r2SCAN + T-matrix and Boltzmann transport run on cubic BN, silicon in an interstitial position, q = +2, defect density 1×10²⁰ cm⁻³, RTA at 300 K, without phonon-carrier scattering (remark: this method missed its lab check on dopants that give free carriers; the defect's scattering is probably a little low) finished: upper cutoff frequency for 50% of the cumulative phonon thermal conductivity = 10 THz, mean free path below which phonons carry 50% of the heat = 71 nm
PBEsol (partly with r2SCAN force constants) + T-matrix and Boltzmann transport run on zinc-blende GaAs (F-43m), interstitial Pt, neutral, 1e20 defects/cm³, 300 K, relaxation-time approximation (remark: the same calculation in r2SCAN missed its lab check; rough, as an atom is too loosely held to be harmonic) finished: upper cutoff frequency for 50% of the cumulative phonon thermal conductivity = 1.7 THz, mean free path below which phonons carry 50% of the heat = 64 nm
HSE06 (partly with r2SCAN force constants) + T-matrix and Boltzmann transport run on β-Ga2O3 (C2/m, No. 12), substitutional sulfur impurity at the oxygen site, O site of threefold coordination with two octahedrally coordinated Ga neighbors, +2 charge state, S displaced off the site, without free-carrier scattering, defect density 1×10^20 cm^-3, at 300 K within the RTA (remark: the same calculation in r2SCAN missed its lab check on dopants that give free carriers; the defect's scattering is probably a little low) finished: upper cutoff frequency for 50% of the cumulative phonon thermal conductivity = 2.0 THz, mean free path below which phonons carry 50% of the heat = 81 nm
PBEsol (partly with r2SCAN force constants) + T-matrix and Boltzmann transport run on wurtzite InN, substitutional zirconium impurity at the indium site, q = +1, defect density 1×10²⁰ cm⁻³, RTA at 300 K, without phonon-carrier scattering (remark: the same calculation in r2SCAN missed its lab check on dopants that give free carriers; the defect's scattering is probably a little low; the host's gap nearly or wholly closes in this functional) finished: upper cutoff frequency for 50% of the cumulative phonon thermal conductivity = 1.9 THz, mean free path below which phonons carry 50% of the heat = 290 nm
r2SCAN + T-matrix and Boltzmann transport run on zinc-blende AsIn (F-43m, No. 216), substitutional bromine impurity at the arsenic site, q = +2, defect density 1×10²⁰ cm⁻³, RTA at 300 K, without phonon-carrier scattering (remark: this method missed its lab check on dopants that give free carriers; the defect's scattering is probably a little low; the host's gap nearly or wholly closes in this functional) finished: upper cutoff frequency for 50% of the cumulative phonon thermal conductivity = 0.85 THz, mean free path below which phonons carry 50% of the heat = 390 nm
r2SCAN + T-matrix and Boltzmann transport run on zinc-blende AlSb, antimony vacancies, q = +1, defect density 1×10²⁰ cm⁻³, RTA at 300 K, without phonon-carrier scattering (remark: this method missed its lab check on dopants that give free carriers; the defect's scattering is probably a little low; a lower structure may have been missed; this charge state may not be the stable one) finished: upper cutoff frequency for 50% of the cumulative phonon thermal conductivity = 0.82 THz, mean free path below which phonons carry 50% of the heat = 490 nm
PBEsol (partly with r2SCAN force constants) + T-matrix and Boltzmann transport run on sphalerite TeZn, zinc vacancies, q = -2, defect density 1×10²⁰ cm⁻³, RTA at 300 K, without phonon-carrier scattering (remark: the same calculation in r2SCAN missed its lab check on dopants that give free carriers; the defect's scattering is probably a little low; a lower structure may have been missed; this charge state may not be the stable one) finished: upper cutoff frequency for 50% of the cumulative phonon thermal conductivity = 0.84 THz, mean free path below which phonons carry 50% of the heat = 330 nm
r2SCAN + T-matrix and Boltzmann transport run on rutile SnO2 (P42/mnm), Cu on Sn's site, charge -1, 2 unpaired electrons, no free-carrier scattering, 1e20 defects/cm³, 300 K, relaxation-time approximation (remark: this method missed its lab check on dopants that give free carriers; the defect's scattering is probably a little low; leaves out scattering by the defect's spin or reorientation) finished: upper cutoff frequency for 50% of the cumulative phonon thermal conductivity = 2.8 THz, mean free path below which phonons carry 50% of the heat = 82 nm